First-principles data

Calculations on thermal ALD of Ni2Si on Ni-terminated δ-Ni2Si(100) (axes b < a < c) from Ni(iPr-dad)2, then SiH3CH3 (doses: 10 Pa for 2 s then 100 Pa for 10 s, with 5 s purges, iPr-dad: 1,4-diisopropyl-1,4-diazabutadiene) with a mean-field microkinetic model on rev-vdW-DF2 (worse than guessing on published processes) (remark: this model missed its lab check; growth from the precursor alone may be false; the model has no sink for the precursor's carbon, so any that stays limits growth; saturation is unsure, as dense layers rebuild the surface; no growth of Ni2Si, with solid C favoured; that may be false, as this functional puts deposition too far uphill; not yet steady) yield a net growth per cycle (GPC) of Ni at 100 °C of 0.00 atoms/nm² and a net growth per cycle (GPC) of Si at 100 °C of 0.0063 atoms/nm².